HSE06 at r²SCAN's lattice run on ZnSe, Li on the Zn site (LiZn), -1 charge state, Td symmetry finished: mean distance from Li to 4 Se neighbours (for the defect's Li, 64-site cell, one k-point) = 2.455 Å